DFT results

MoTiZr<sub>2</sub>N<sub>4</sub> [I-4m2], +1% biaxial strain in the (001) plane by PET-OMAD-S (machine-learned potential) => energy relative to the unstrained cell 4.088 meV/atom, mean in-plane stress, positive in tension 5.877 GPa